Computed values

O dangling bond (backed by one Si) with added CH3 near the interface of SiO2 on Si(001), d_int = 4.0 Å (in a-SiO₂, from interface #1)
functional: DFT-HSE06
remark: one site in one model; the site was built around H, so may be tight; a lower structure may be missing; not checked against measurements
binding energy (positive if bound) relative to a free CH3 radical (Fermi level at the VBM of Si): 3.11 eV
binding energy (positive if bound) relative to a free CH3 radical (Fermi level at mid-gap of Si): 2.55 eV
binding energy (positive if bound) relative to a free CH3 radical (Fermi level at the CBM of Si): 1.98 eV